Computed values

Compound	Space group	System	Theory	Result
rutile-type ruthenium(IV) oxide	-	bromine at the oxygen position (Br<sub>O</sub>), 1 in 16	rVV10	density of states within about 0.4 eV of the Fermi energy 0.669 states/eV per atom
Ti4Al3	Cmmm	-	MS1	density of states within about 0.4 eV of the Fermi energy 0.630 states/eV per atom
monoclinic Sn<sub>2</sub>Si<sub>5</sub>C	Pm	boron at the carbon position (B<sub>C</sub>), 1 in 4	HSEsol	density of states within about 0.4 eV of the Fermi energy 0.131 states/eV per atom
tetragonal ordered Ba<sub>2.5</sub>Sr<sub>0.5</sub>Mg<sub>2</sub>	P4/mmm	-	LDA	density of states within about 0.4 eV of the Fermi energy 0.923 states/eV per atom
tetragonal Pd<sub>9</sub>AgSn<sub>2</sub>	P4/mmm	neutral interstitial carbon (C<sub>i</sub>), 24-atom cell	HSE12s	density of states within about 0.4 eV of the Fermi energy 0.285 states/eV per atom
orthorhombic Co<sub>4</sub>PtNi<sub>3</sub>	Pmma	neutral platinum antisite on the cobalt site (Pt<sub>Co</sub>) (site 1 of 2), 32-atom cell	N12	density of states within about 0.4 eV of the Fermi energy 1.252 states/eV per atom; spin polarization P close to the Fermi level -69.42 %; total spin magnetic moment of the cell 33.96 μ_B; largest single-site spin moment (m<sub>max</sub>) 1.675 μ_B
Y4RuPt3	P4/mmm	neutral Pt vacancy (site 1 of 2), 32-atom cell	r²SCAN	density of states within about 0.4 eV of the Fermi energy 0.449 states/eV per atom
trigonal Ti<sub>2</sub>Ru<sub>3</sub>Ga	P-3m1	-	GGA-PBEsol	density of states within about 0.4 eV of the Fermi energy 0.581 states/eV per atom; G<sub>H</sub> 100.8 GPa; E<sub>Hill</sub> 264.4 GPa; C<sub>11</sub> 367.0 GPa; C<sub>12</sub> 170.6 GPa; C<sub>13</sub> 167.0 GPa